hydroxylated monoclinic HfO₂(1̄11) slab carrying 2.3 bridging and 2.3 terminal OH groups per square nanometer, band of the antisymmetric Mo-F stretch of F bonded to Mo (one mode per cell) at the reacting site after the step O-H* + MoF6 → O-MoF5* + HF, cell area 1.3 nm² by DFT (PBEsol) (remark: not checked against measurements; other bonds also changed, which the equation doesn't show; the product may have lower forms; rough, from few k-points) => total in-plane IR intensity per cell (both components added) 320 km/mol